formula  space group  functional  electron effective mass [m₀]
Tl3Ho2ScS6  C2/m  r2SCAN+rVV10  0.96
Cs(HF)(H2PO4)  Pbca  r2SCAN meta-GGA  0.51
NaNbAs2O7  No. 1  r2SCAN meta-GGA  4.40
CuSc5Te8  No. 216  r2SCAN+rVV10  0.60
CsTbGeBr6  P312  r2SCAN+rVV10  1.80
Pr2W2O9  P21/c  r2SCAN meta-GGA  4.00
Bi(TeO3)F  No. 11  r2SCAN meta-GGA  1.20
NiGa2GeO6  No. 15  r2SCAN+U  0.30
C3H6NO5PZn  P21/c  r2SCAN+rVV10  3.20
C9H17NO3  No. 2  r2SCAN+rVV10  4.80
BeSeO4·4H2O  No. 64  r2SCAN+rVV10  0.69
C11H8N4  No. 11  r2SCAN+rVV10  1.40
Ac2ZnCrO6  No. 123  r2SCAN+U  3.50
C10H16N2O4  P21  r2SCAN+rVV10  7.90
orthorhombic barium orthosilicate  -  r2SCAN meta-GGA  0.75
Ca5TeSe4  No. 87  r2SCAN+rVV10  0.40